First-principles data

crystal & symmetry & case & theory & remark & result \\
\hline
A-lanthanum oxide & - & nitrogen at the oxygen position, charge -1, on the O site with 4 La at 2.37 to 2.45 Å & DFT (r2SCAN) & - & net atomic charge from Bader analysis for one La atom 4.6 Å from the center of the defect 2.08 e; net atomic charge from Bader analysis for one La atom 4.7 Å from the center of the defect 2.08 e \\
methylated amorphous SiO2 (a model of SiOCH), with 2.8 Si-CH3 and 1.4 OH per nm² & - & HCOOH adsorbed, 1.45 nm² cell & transition-state theory on ωB97M-V//r²SCAN+rVV10 & not checked against measurements; one patch of a glass that a learned potential made; the slab may have a lower form & Arrhenius E$_{a}$ for molecular desorption at 250 °C 0.66 eV; log10 of the rate coefficient for molecular desorption in s⁻¹ at 150 °C 8.7; log10 of the rate coefficient for molecular desorption in s⁻¹ at 250 °C 10.2; log10 of the rate coefficient for molecular desorption in s⁻¹ at 350 °C 11.2; log10 of the rate coefficient for molecular desorption in s⁻¹ at 450 °C 11.9 \\
gaseous TaF5(OH2) & - & name: aquapentafluorotantalum & binary-encounter-Bethe (BEB) theory on Hartree-Fock orbitals with an ωB97M-V threshold & not checked against measurements; its ionization threshold is unsure; Hartree-Fock's electronic state may differ from DFT's & peak electron-impact TICS 9.97 Å²; electron energy at which the ionization cross section peaks 121 eV \\
zinc-blende GeSi & F$\bar{4}$3m & silicon vacancy defect next to carbon at the silicon position, an ordered alloy, net spin 1 μB at charge -1 and 0 μB at charge -2 & DD-r²SCAN + one-dimensional multiphonon theory with HSE06 coupling & the spin is unsure; the same atoms are lower as another defect; a lower electronic state was found; from an extrapolated curve; such values missed their lab check badly, and real capture can be far faster & σ$_{n}$ (direct multiphonon, 300 K, q = -1) 9.6e-17 cm² \\